Computed values

Within HSE06, ordered Hg$_{0.25}$Zn$_{0.75}$Se$_{0.75}$Te$_{0.25}$ [#156] (remark: doubtful: the gap is so narrow that the bands may be inverted) is found to have an effective mass of electrons of 0.07 m_e.

CaN$_{2}$O$_{4}$Ta$_{2}$Zn [#121] was studied in WC, where its calculated E$_{gap}$ equals 0.8 eV.

Within PBEsol, magnesium scandium oxide (Mg$_{2}$Sc$_{6}$O) [#225] is found to have an average DOS within approximately ±0.2 eV of the Fermi level of 1.074 states/eV per atom, a G$_{H}$ of 43.07 GPa, a polycrystalline Young's modulus (Hill) of 106.1 GPa, a C$_{11}$ of 102.3 GPa, a C$_{12}$ of 47.49 GPa and a C$_{44}$ of 58.31 GPa.

P-AlCTi$_{3}$ (+2.25% uniaxial strain along [110], other dimensions held) was studied in r2SCAN (remark: without LO-TO splitting), where its highest Γ-point phonon frequency equals 689 cm-1.